HSE06//r²SCAN+rVV10 predicts that the reaction OH(surface) + 1/2 F2(g) → F(surface) + 1/2 O2(g) + 1/2 H2(g) on OH/H-terminated Ge(100)-(2×1), one OH and one H per dimer with the OH all on one side of the row, with 2.3 OH per nm² replaced by F (1.28 nm² slab cell) (remark: r2SCAN+rVV10 missed its lab check on metals) has a mean energy of reaction for building up this coverage from zero of -0.58 eV. RPBE//r²SCAN+rVV10 predicts that the reaction O(surface) + H2S(g) → S(surface) + H2O(g) on initially clean amorphous Al₂O₃ with 14.4 O atoms per nm² replaced by S (1.11 nm² slab cell) (remark: not checked against measurements; a rebuilt layer, which a real surface needn't reach; one patch of a glass that a learned potential made; the slab may be too thin) has a mean energy of reaction for building up this coverage from zero of 0.72 eV and a mean differential reaction energy over the coverage step from 9.9 per nm² to this coverage of 1.03 eV. HSE06//r²SCAN+rVV10 gives the reaction N(surface) + 3/2 F2(g) → 3 F(surface) + 1/2 N2(g) on GaN(0001), with three F for every four top Ga atoms, after replacing 2.9 N per nm² by 3 F each (1.05 nm² slab cell) (remark: not checked against measurements; a rebuilt layer, which a real surface needn't reach; the polar slab has an unscreened field) a mean energy of reaction for building up this coverage from zero of -9.98 eV.